At the r2SCAN meta-GGA level, ordered Ba0.5Ca1.5Au (C2/m, monoclinic) shows a states at the Fermi level of 0.71 per eV per atom. At the r2SCAN meta-GGA level, skutterudite LaPt4Ge12 shows a states at the Fermi level of 0.59 per eV per atom. According to r2SCAN meta-GGA, PdPtAl3 (P3m1) has a states at the Fermi level of 0.17 per eV per atom. According to r2SCAN meta-GGA, Fe2Ni3Rh (Cmmm, orthorhombic) has a states at the Fermi level of 0.62 per eV per atom. According to r2SCAN meta-GGA, Ba3InSn8 (P3m1, trigonal) has a states at the Fermi level of 0.33 per eV per atom. According to r2SCAN meta-GGA, Ca2Pd4Sn3As (P-4m2, tetragonal) has a states at the Fermi level of 0.46 per eV per atom. At the r2SCAN+rVV10 level, BiUTe (P4/nmm, tetragonal) shows a states at the Fermi level of 0.56 per eV per atom. At the r2SCAN meta-GGA level, Ca4InSn3 (Pmm2, orthorhombic) shows a states at the Fermi level of 0.23 per eV per atom. At the r2SCAN meta-GGA level, Sr3Pt5Al6 (Pmmn, orthorhombic) shows a states at the Fermi level of 0.48 per eV per atom. According to r2SCAN meta-GGA, Ti3Nb2Ga2 (R-3m, rhombohedral) has a states at the Fermi level of 1.05 per eV per atom. At the r2SCAN meta-GGA level, Sc2AgSn (P4/mmm) shows a states at the Fermi level of 0.67 per eV per atom. According to r2SCAN meta-GGA, Ce2HfNbN5 (Cmc21, orthorhombic) has a states at the Fermi level of 0.18 per eV per atom. At the r2SCAN+rVV10 level, CsYbTe4 (P4/nbm) shows a states at the Fermi level of 0.58 per eV per atom. At the r2SCAN meta-GGA level, WFeRuZn (F-43m, cubic) shows a states at the Fermi level of 0.56 per eV per atom. At the r2SCAN meta-GGA level, Mg3Pd2Zn4 (C2/m, monoclinic) shows a states at the Fermi level of 0.26 per eV per atom. According to r2SCAN meta-GGA, Zr2Co3Si (P63/mmc, hexagonal) has a states at the Fermi level of 0.75 per eV per atom. According to r2SCAN meta-GGA, CuAu6Zn2 (C2/m, monoclinic) has a states at the Fermi level of 0.24 per eV per atom. According to r2SCAN meta-GGA, La4Ag2Au5 (P2/m, monoclinic) has a states at the Fermi level of 0.67 per eV per atom. According to r2SCAN meta-GGA, full-Heusler Co2MnGa has a states at the Fermi level of 0.60 per eV per atom. At the r2SCAN meta-GGA level, ordered ScTe0.2Se0.8 (Immm, orthorhombic) shows a states at the Fermi level of 0.64 per eV per atom. At the r2SCAN meta-GGA level, ordered YAs0.5P0.5 (R-3m, rhombohedral) shows a states at the Fermi level of 0.077 per eV per atom. At the r2SCAN meta-GGA level, CaPtPb (Pnma, orthorhombic) shows a states at the Fermi level of 0.48 per eV per atom. At the r2SCAN meta-GGA level, CaLaCu2 (Fm-3m, cubic) shows a states at the Fermi level of 0.71 per eV per atom. At the r2SCAN meta-GGA level, YScRu4 (F-43m, cubic) shows a states at the Fermi level of 0.84 per eV per atom. At the r2SCAN meta-GGA level, ordered Mg0.75Zn0.25Pd3 (P4/mmm, tetragonal) shows a states at the Fermi level of 0.95 per eV per atom. According to r2SCAN+rVV10, Ta2NbS6 (C2/m, monoclinic) has a states at the Fermi level of 0.39 per eV per atom. At the r2SCAN meta-GGA level, LaSeS (P4/nmm) shows a states at the Fermi level of 0.15 per eV per atom. At the r2SCAN meta-GGA level, VNi4Pt3 (I4/mmm, tetragonal) shows a states at the Fermi level of 0.78 per eV per atom. At the r2SCAN meta-GGA level, CaCuZnSi2 (I-4m2) shows a states at the Fermi level of 0.20 per eV per atom. According to r2SCAN meta-GGA, YAg8 (I4/mmm) has a states at the Fermi level of 0.33 per eV per atom. At the r2SCAN meta-GGA level, Zr2RhZn2In6 (P4/mmm) shows a states at the Fermi level of 0.31 per eV per atom. According to r2SCAN meta-GGA, LuAuGe (P63mc, hexagonal) has a states at the Fermi level of 0.11 per eV per atom.